Calculated properties

Task: estimate the HSE06 hybrid DFT result for interstitial H near the interface of amorphous Al2O3 on ZnO(11-20) (0.8 Å into the ZnO from interface 1, bonded to 1 O at charge +1, bonded to 2 Zn at charge -1) (remark: one site in one model; one charge is only metastable; not converged with the cell's size; its depth differs with its charge; this method missed its lab check; includes rebonding).
Answer: vertical CTL from q = 0 to q = +1 with respect to the ZnO VBM 0.90 eV, lattice relaxation energy following the vertical 0 → +1 transition 4.23 eV and mass-weighted distortion ΔQ (+1/0) 14.9 amu^½ Å